DFT results

Q: What does HSE06 give for Au5Zn4Ge(101) surface (P4/mmm) (thickness t = 6.3 Å)?
A: The mean density of states in a window of roughly ±0.2 eV centred on EF is 0.318 states/eV per atom.

Q: What does PBEsol give for the (11-20) surface of Co2NiAl3 (P3m1) (5.4 Å film)?
A: The workfunction is 4.34 eV.

Q: What does PET-OMAD-S (machine-learned potential) give for TaPd2Cu (I4/mmm)?
A: The softest optical mode frequency at q = 0 (negative if unstable) is 134.4 cm-1.

Q: What does PET-MAD-S 1.6+D3(BJ) (machine-learned potential) give for SrCaIn2Al2TeSe7 (P1)?
A: The transverse elastic wave velocity in the polycrystal is 2.011 km s⁻¹ and the elastic-constant Debye temperature TD is 219.1 K.

Q: What does PBEsol give for LiCuHPS4 (P1) (remark: doubtful: the cell and its end members may not have kept one structure)?
A: The ΔH_mix relative to Cu2HPS4 (P1) and Li2HPS4 (P1) is 0.091 meV atom⁻¹.

Q: What does r2SCAN give for CoCr2Te4(001) surface (C2/m) (thickness t = 11.6 Å)?
A: The surface energy is 0.91 J/m2.

Task: estimate the PBEsol+D3(BJ) result for Br4ICl3 (Imm2) (remark: doubtful).
Answer: directionally averaged hole effective mass (harmonic mean) 1.486 m_e

Q: What does HSE06 give for Re_Si in SiO2 (P6_322) (25% Re doping) (remark: doubtful: the cell's symmetry or starting geometry may have kept it from a lower structure)?
A: The calculated energy gap between occupied and unoccupied states is 0.000 eV.

Task: estimate the OFR2 result for Ta2NbW6Al3 (Immm).
Answer: mean density of states in a window of roughly ±0.4 eV centred on EF 0.907 states/eV per atom

Task: estimate the M06-SX result for LaPd4In2 (I4/mmm).
Answer: calculated VBM–CBM gap 0.00 eV

Q: What does TASK give for the (11-20) surface of WC-type HfS (P-6m2) (10.1 Å film)?
A: The mean density of states in a window of roughly ±0.2 eV centred on EF is 0.428 states/eV per atom.

Q: What does PBEsol give for In_Bi in Ti6ZnBi (Pm-3) (1 of 4 replaced)?
A: The mean density of states in a window of roughly ±0.4 eV centred on EF is 1.349 states/eV per atom.

Q: What does r2SCAN give for neutral Si_i in Sn3Ge3Si (Imm2) (28-site supercell)?
A: The largest atomic shift in the host crystal is 2.099 Å.

Task: estimate the WC result for Sn2Ge7Si3 (Cm) (remark: doubtful: it includes the strain energy of another functional's geometry).
Answer: formation energy from the elements 0.09 eV/atom

Task: estimate the SevenNet-l3i5 (machine-learned potential) result for Ta4Al5 (I4/mmm).
Answer: average volume per atom 16.6 Å3/atom

Q: What does BLYP give for NbPd2 (Immm)?
A: The mean density of states in a window of roughly ±0.2 eV centred on EF is 0.609 states/eV per atom and the Fermi velocity averaged over the Fermi surface is 5.436 10⁵ m/s.